compound, symmetry, case, functional, remark, electronic DOS in a window of about ±0.4 eV centered on the Fermi energy [states/eV per atom]
TaSn4Se10, "P-3m1, #164", -, rev-vdW-DF2, doubtful: the cell's symmetry or starting geometry may have kept it from a lower structure, 0.208
In3Sn3Se8, R-3m, "neutral In vacancy (6-fold site), 28-atom cell", r2SCAN+D3(BJ), -, 0.443